First-principles data

Compound & Symmetry & System & Theory & Result & experimental value \\
\hline
BiGeTe$_3$ & No. 160 & (01-15) face & r2SCAN+rVV10 & surface energy γ 0.31 J m-2 & - \\
MgWO$_3$ & No. 2 & - & r²SCAN & G 91.1 GPa; Young's modulus (Y) 235 GPa & - \\
Ba2Mn2O5 & C2 & - & r²SCAN & G 64 GPa; Young's modulus (Y) 160 GPa & - \\
BiCoGaO6 & P-31c & - & r2SCAN+U+rVV10 & formation energy -1.25 eV per atom & - \\
SrRu2Sb2 & I4/mmm & - & r²SCAN & formation energy -0.51 eV per atom & - \\
BiNi$_3$O$_6$ & No. 57 & - & r2SCAN+U+rVV10 & mass density 7.78 g/cm^3; E$_{compound}$ − E$_{competing}$ phases 66 meV per atom; DOS at the Fermi level 0.31 per eV per atom & - \\
ZnAl2S4 & Cm & - & r²SCAN & mass density 2.53 g/cm^3; cohesive energy of the solid 4.00 eV per atom & ZnAl2S4 (wurtzite, P63mc): density = 2.727 g/cm³ (calculated from lattice parameters) \\
Cs3AgI2 & Cmcm & - & r²SCAN & mass density 3.81 g/cm^3; E$_{compound}$ − E$_{competing}$ phases 39 meV per atom; cohesive energy of the solid 2.39 eV per atom; DOS at the Fermi level 0.07 per eV per atom & - \\